crystal  space group  functional  remark  enthalpy of mixing ΔH_mix from the Pnma end members SnSe and PbSe [meV atom⁻¹]
SnPb3Se4  Cm  r2SCAN-L  doubtful: it includes the strain energy of another functional's geometry  15.47